DFT results

KNaGe₂As₂ (space group P3m1) by PET-OMAD-S (machine-learned potential) → volume 25 Å³/atom